{"formula": "gallium nitride (GaN)", "sg": "P63mc", "case": "(10-10) cleavage with Cu occupying interstitial sites on the fracture plane, wurtzite, 1.51 Cu atoms/nm² (1 per 4 primitive surface cells), charge-neutral supercell, cleaved across an interlayer spacing of 1.84 Å, both faces terminated by Ga and N", "xc": "r²SCAN", "energy per unit area to pull the two half-crystals rigidly apart by 0.25 Å [J/m^2]": 0.425, "energy per unit area to pull the two half-crystals rigidly apart by 0.45 Å [J/m^2]": 1.018, "energy per unit area to pull the two half-crystals rigidly apart by 0.65 Å [J/m^2]": 1.618, "energy per unit area to pull the two half-crystals rigidly apart by 0.9 Å [J/m^2]": 2.262, "energy per unit area to pull the two half-crystals rigidly apart by 1.4 Å [J/m^2]": 3.099, "energy per unit area to pull the two half-crystals rigidly apart by 2.2 Å [J/m^2]": 3.642}
{"formula": "ordered ZnSe0.25S0.75", "sg": "P-43m", "case": "Ge_{S}, chemically ordered alloy", "xc": "r2SCAN with HSE06 band edges", "remark": "a further charge may be stable", "highest thermodynamically stable charge state [e]": 4, "q_min (lowest stable charge state) [e]": -2}
{"formula": "zinc selenide (ZnSe)", "case": "N_{Se}, q = -1, n_def = 1 × 10²⁰ cm⁻³, no scattering by free carriers", "xc": "HSE06 (partly with r2SCAN force constants) + T-matrix and Boltzmann transport", "remark": "the same calculation in r2SCAN missed its lab check on dopants that give free carriers; the defect's scattering is probably a little low", "⟨τph-def⁻¹⟩ at 0.5 THz (IFC perturbation only) [ns⁻¹]": 0.015, "⟨τph-def⁻¹⟩ at 1 THz (IFC perturbation only) [ns⁻¹]": 0.46, "⟨τph-def⁻¹⟩ at 1.5 THz (IFC perturbation only) [ns⁻¹]": 5.0, "⟨τph-def⁻¹⟩ at 2 THz (IFC perturbation only) [ns⁻¹]": 30, "⟨τph-def⁻¹⟩ at 3 THz (IFC perturbation only) [ns⁻¹]": 100}
{"formula": "the second intermediate in the aqueous cleavage of the Si-C bond of SiF3-CH2NH2 (a cluster model of a low-k film, as made or after a plasma) by HF2⁻", "case": "3 further explicit waters, etchant at 1 mol/L, associative path; at this point: adduct", "xc": "B3LYP-D4/C-PCM", "length of the Si–C bond to the leaving group [angstrom]": 1.951}
{"formula": "interstitial C at the coincidence interface of NiAl(110) with Si-terminated 3C-SiC(111)", "case": "one solute atom per 1.16 nm², matched at 10:14 surface cells, rotated by 10.9°, SiC strained by 1.4% and -0.6%", "xc": "r²SCAN", "remark": "this method missed its lab check; an idealized interface, with no sites tried inside the SiC", "Δ(2γ_int) per solute atom in the Rice-Wang model, solute on the NiAl fracture surface (negative = embrittling) [eV]": 0.10}
{"formula": "hexagonal La2O3", "case": "nearest-neighbor O_{i}–Zr_{La} pair, charge -1, atom: O with 1 Zr at 1.94 Å, 1 O at 2.42 Å and 3 La at 2.53 Å, part of the defect", "xc": "HSE06 ΔSCF on r2SCAN geometries", "remark": "such values missed their lab check", "O 1s XPS chemical shift vs. the mean of all oxygen sites in the defect-free crystal [eV]": -0.43}
{"formula": "Si", "case": "nearest-neighbor Pt_{Si}–In_{Si} pair, ground-state configuration in each charge state", "xc": "HSE06", "ε(+1/0) − E_VBM at ΔV/V = -1.5% (hydrostatic) [eV]": 0.420, "ε(+1/0) − E_VBM at ΔV/V = +1.5% (hydrostatic) [eV]": 0.421, "thermodynamic transition level +1/0 above the valence band edge for -2% biaxial strain on (001), in the most stable defect orientation [eV]": 0.240, "thermodynamic transition level +1/0 above the valence band edge for +2% biaxial strain on (001), in the most stable defect orientation [eV]": 0.183, "thermodynamic transition level (+1/0) relative to the valence band maximum, uniaxial stress along [110] giving -1% strain, energetically preferred orientation [eV]": 0.318, "thermodynamic transition level (+1/0) relative to the valence band maximum, uniaxial stress along [110] giving +1% strain, energetically preferred orientation [eV]": 0.318}
{"formula": "gallium antimonide (GaSb)", "sg": "F-43m", "case": "under uniaxial tension along [211], all other stress components relaxed", "xc": "r²SCAN", "lateral strain normal to both the tensile axis and [01-1] at 15% elongation [%]": -2.7, "lateral strain normal to both the tensile axis and [01-1] at 17.5% elongation [%]": -3.2, "lateral strain normal to both the tensile axis and [01-1] at 19.1% elongation [%]": -3.4, "lateral strain normal to both the tensile axis and [01-1] at 20% elongation [%]": -3.5, "lateral strain normal to both the tensile axis and [01-1] at 21.2% elongation [%]": -3.8, "lateral strain normal to both the tensile axis and [01-1] at 22.5% elongation [%]": -3.8}
{"formula": "aluminum nitride (AlN)", "case": "nearest-neighbor V_{N}–Y_{Al} pair, charge +1, atom: N with 3 Al at 1.87 Å and 1 Y at 2.19 Å, 2.2 Å from the defect", "xc": "PBEsol ΔSCF on r2SCAN geometries", "remark": "such values missed their lab check", "N 1s BE shift vs. pristine crystal [eV]": 0.06}
{"formula": "clean (110) surface of molybdenum", "case": "band of the rock of CH3 bonded to N (the 3rd highest in wavenumber of 4 such; one mode per cell) at the reacting site before the step NMe2* → MeN=CH2* + H* (earlier: NMe2 is adsorbed alone), in-plane cell area of 1.1 nm²", "xc": "r2SCAN+rVV10", "remark": "not checked against measurements", "IR intensity per cell with the field normal to the surface [km/mol]": 0.0}
{"formula": "amorphous In-Ga-Zn oxide (In:Ga:Zn = 1:3:6)", "case": "Zn atom (neighbours O at 1.90, 1.91, 1.92 and 2.33 Å; nearest metal Zn at 2.76 Å; 2.14 Å from the defect) at an O vacancy (charge +2; the missing O was bonded to 1 Ga and 3 Zn; nearest metals Zn at 2.0 Å, Zn at 2.1 Å, Zn at 2.1 Å, Ga at 2.5 Å and Zn at 3.2 Å)", "xc": "HSE06 ΔSCF on r2SCAN geometries", "remark": "not checked against measurements; a learned potential made the glass; without the cell's charged background, about 0.2 eV higher per unit of positive charge", "core-electron binding energy shift ΔCEBE of Zn 2p from the Zn mean in the defect-free film [eV]": 0.09}
{"formula": "(111) face of bare iridium", "case": "ordered monolayer of the phosphonic acid C11H23O3P (R-PO(OH)2 → RPO3H* + ½ H2, R = undec-10-enyl), packing density 5.24 molecules/nm², 1 per supercell", "xc": "optB88-vdW on rev-vdW-DF2 geometries", "remark": "this kind of calculation missed its lab check; such changes were mostly too negative; noisy by about 0.05 eV", "change in work function after coating (Δφ) [eV]": -2.29}
{"formula": "PtSi", "sg": "Pnma", "case": "cleavage on the (100) plane, MnP-type structure, axes b < a < c, cut between atomic planes 0.81 Å apart, with Si outermost on both sides", "xc": "r²SCAN", "remark": "in r2SCAN the structure is unstable, or nearly so, even before it's strained; another cut of this plane is weaker", "cohesive stress at a rigid separation of 1.05 Å [GPa]": 19.7, "cohesive stress at a rigid separation of 1.4 Å [GPa]": 11.9, "cohesive stress at a rigid separation of 1.9 Å [GPa]": 5.19, "cohesive stress at a rigid separation of 2.6 Å [GPa]": 1.66, "cohesive stress at a rigid separation of 3.6 Å [GPa]": 0.51}
{"formula": "M-phase (P21/c) ZrO2 (001) film with 6 layers of metal ions and vacuum on both sides", "case": "p(2×1), clean surfaces, 1 Ba on Zr sites plus 1 O vacancy per 54 Å², dopants one cation layer below the surface", "xc": "r2SCAN+rVV10", "remark": "not checked against measurements; includes a lasting rearrangement of the host", "mean bond-vector displacement upon doping in cation plane 1 from the face nearest the dopants [angstrom]": 0.72, "mean bond-vector displacement upon doping in cation plane 2 from the face nearest the dopants [angstrom]": 0.52, "mean bond-vector displacement upon doping in cation plane 3 from the face nearest the dopants [angstrom]": 0.12, "mean bond-vector displacement upon doping in cation plane 4 from the face nearest the dopants [angstrom]": 0.05, "mean bond-vector displacement upon doping in cation plane 5 from the face nearest the dopants [angstrom]": 0.02, "mean bond-vector displacement upon doping in cation plane 6 from the face nearest the dopants [angstrom]": 0.02}
{"formula": "ordered Ga0.875Al0.125As", "sg": "F-43m", "case": "B_{As}, ordered alloy, 16e, Ga×4 at 2.46 Å on average", "xc": "DD-RSH-CAM", "remark": "this charge state isn't settled", "dNN(B–Ga) at q = 0 [angstrom]": 2.08, "B off-site displacement, q = 0 [angstrom]": 0.08}
{"formula": "As2Se3 in non-crystalline form", "case": "one H2O molecule, at the limiting aperture of a single model cell, centered 2.43 Å from the closest atom of the undeformed glass, with a nearest contact of 2.66 Å from diffusant H to network Se", "xc": "rev-vdW-DF2 on r2SCAN+rVV10 geometries", "remark": "not checked against measurements; a learned potential made the glass; a lower path may be missing", "percolation barrier for permeation through the glass, measured from the free gas [eV]": 0.03, "ETS − E_min for diffusion (TS: highest point of the easiest path through the glass, min: lowest-energy site) [eV]": 0.63}